## near-interface oxygen vacancy in a-ZrO2/a-Al2O3, 3.0 Å into the amorphous Al2O3 from interface 1, at a site bonded to 3 Al, Fermi level at the VBM of amorphous ZrO2, against O2 molecules
HISS results
remark: one site in one model; not converged with the cell's size; a lower structure may be missing; not checked against measurements
formation energy (q = +2): -3.44 eV

## amorphous In-Ga-Zn oxide (In:Ga:Zn = 1:3:6), O atom (neighbours Ga at 1.88 Å (which has 4 O), Zn at 2.03 Å (3 O), Zn at 2.06 Å (4 O), Zn at 2.34 Å (5 O); 2.49 Å from the defect) at an O vacancy holding one H (charge +1; as H on metal; the missing O was bonded to 1 Ga and 3 Zn; nearest metals Zn at 1.7 Å, Zn at 1.9 Å, Zn at 2.2 Å, Ga at 2.9 Å and Zn at 2.9 Å)
HSE06 on r²SCAN geometries results
remark: such values missed their lab check; a learned potential made the glass
¹⁷O quadrupole coupling C_Q (eQV_zz/h): -4.55 MHz
η (EFG): 0.69

## quartz (SiO2) in No. 154, Ge incorporated on the Si sublattice next to C incorporated on the O sublattice (Ge(Si)–C(O)), charge 0, spin 1, about C1 symmetry, nucleus: O with 1 Si at 1.61 Å and 1 Ge at 1.74 Å, 2.96 Å from the atom with the most spin
PBEsol on HSE06 geometries results
a_iso(¹⁷O): -7.58 MHz
b(¹⁷O) in A∥ = a + 2b: -3.07 MHz
¹⁷O quadrupole coupling constant: -6.17 MHz
net unpaired spin inside the atomic Voronoi polyhedron: 0.040 electrons

## interstitial oxygen in amorphous InGaZnO4 quenched at 3 K/ps, at a site where it rests at charge 0 as a peroxide ion, with O bonded to Ga at 2.02 Å, In at 2.22 Å, and O bonded to In at 2.16 Å, In at 2.24 Å
HISS results
remark: a learned potential made the glass; not checked against measurements, and a related check on crystals missed; a single hole may be bound too weakly; one site in one model
Ec − ε(1−/0): 1.17 eV
Ec − ε(2−/1−): 1.58 eV
ε(1−/0) − Ev: 2.49 eV
ε(2−/1−) − Ev: 2.08 eV

## cyclo[CCHCHCHCH] adsorbed on Cu(111)
RPBE//rev-vdW-DF2 results
remark: the same calculation in rev-vdW-DF2 missed its lab check
formation energy relative to CH4(g) and H2(g): 8.24 eV

## BN in F-43m, interstitial F, charge -1, no free-carrier scattering, 1e20 defects/cm³
HSE06 (partly with r²SCAN force constants) + T-matrix and Boltzmann transport results
remark: the same calculation in r2SCAN missed its lab check on dopants that give free carriers; the defect's scattering is probably a little low
⟨τph-def⁻¹⟩ at 3 THz: 0.51 ns⁻¹
⟨τph-def⁻¹⟩ at 4 THz: 1.7 ns⁻¹
⟨τph-def⁻¹⟩ at 6 THz: 11 ns⁻¹
⟨τph-def⁻¹⟩ at 8 THz: 320 ns⁻¹
⟨τph-def⁻¹⟩ at 12 THz: 130 ns⁻¹
⟨τph-def⁻¹⟩ at 16 THz: 170 ns⁻¹

## β-Si3N4(0001) surface terminated with 6.0 Si-H and 6.0 NH groups per nm², reaction Si-H* + HfCl4 → Si-HfCl3* + HCl, 1.50 nm² cell
r²SCAN+rVV10 results
dTS(H–Cl) of the bond formed in the reaction: 1.45 Å
dTS(Hf–Si) of the bond formed in the reaction: 2.77 Å
Si–H separation at the saddle point for the bond that breaks: 1.97 Å
lower bound on the magnitude of the imaginary vibrational frequency at the transition state: 135 cm-1

## L12 Pt3Ga, r2SCAN structure
PBEsol results
remark: the lattice has imaginary phonons at 295 K in one or more functionals
product of bulk resistivity and electron mean free path, ρ₀λ, for constant mean free path: 11.7 ×10⁻¹⁶ Ω m²

## formation of surface-bound Mo(N(CH3)2)3 and N(CH3)2 fragments from adsorbed Mo(N(CH3)2)4 on the (110) face of Mo3Si terminated by Si atoms
r²SCAN+rVV10//rev-vdW-DF2 results
remark: the same calculation in rev-vdW-DF2 missed its lab check; no saddle was found on the path
highest energy on the proposed pathway, relative to the vapor-phase reactant: -1.15 eV

## silicon nitride wet-etch step in which H2O cleaves the Si-N bond of the model cluster SiF3-NHSiH3 in aqueous solution, 3 further explicit waters, in pure water, associative path
ωB97M-V/C-PCM//B3LYP-D4 results
remark: this method missed its lab check; no saddle was found, so a constrained structure stands in for it
TS4 Gibbs energy ΔG referenced to the separate reactants at 25 °C (Si–N bond rupture): 0.1 kJ/mol

## wurtzite GaN co-doped with Zn (16.7% of cation sites) and Si (16.7% of cation sites), stress-free, one quasi-random Ga32Zn8Si8N48 cell, uniform polarization reversal through the layered hexagonal structure
LDA results
remark: the same calculation in r2SCAN+rVV10 missed its lab check; real films switch at far lower fields
intrinsic Ec from the steepest slope of the path (forward): 43.8 MV/cm
backward intrinsic coercive field (maximum-slope estimate from the switching path): 44.2 MV/cm

## non-crystalline In2O3, In atom (bonded to 5 O; to 6 O without the defect; 3.00 Å from the defect) at interstitial H (charge -1; as a hydroxyl; nearest metals In at 2.6 Å, In at 2.7 Å, In at 3.0 Å, In at 3.1 Å and In at 3.2 Å)
HSE06 on r²SCAN geometries results
remark: such values missed their lab check, which had only other elements; a learned potential made the glass; it may ionize in a larger cell; metals trap two of the electrons, and in HSE06 such forms are almost never as stable as charge +1; includes a lasting rearrangement of the glass; the sign means little, as η is near 1
quadrupole coupling constant C_Q of ¹¹⁵In: -279 MHz

## wurtzite GaN in P63mc, Sc on Ga's site, neutral
PBEsol results
remark: from a small supercell, whose images affect the defect strongly
distance between Sc and its 3 nearest N neighbours: 2.04 Å
Sc–N bond-stretching force constant (3 nearest N neighbours): 10.2 eV/Å²
Sc–N distance (4th nearest N atom): 2.06 Å
spring constant along the line from scandium to the 4th closest nitrogen atom: 9.0 eV/Å²

## W(110) + 0.9 Br nm⁻² (terrace), etch step *WBr + *Br → WBr2(g) (the W is an adatom, and takes Br from the terrace), 1.13 nm² cell
RPBE//r²SCAN+rVV10 results
remark: not checked against measurements; a higher saddle may lie on the way; the open-shell product is less sure
overall activation barrier including product desorption (maximum energy increase from any state to a subsequent one): 5.66 eV

## free-standing (100) film of 6 cation layers cut from body-centred tetragonal (P42/mnm) AlN, indexed on a 5.3 × 5.3 × 3.1 Å cell, bare
r²SCAN+rVV10 results
remark: not checked against measurements
⟨d_bond⟩ in cation layer 1 from the surface (both faces averaged): 1.831 Å
⟨d_bond⟩ in cation layer 2 from the surface (both faces averaged): 1.874 Å
⟨d_bond⟩ in cation layer 3 from the surface (both faces averaged): 1.881 Å

## the gas-phase dissociative electron attachment e⁻ + SiMe3F → SiMe3⁻ + F
B2GP-PLYP-D3(BJ)//ωB97X-D3(BJ) results
remark: not checked against measurements
0 K thermochemical threshold energy: 6.04 eV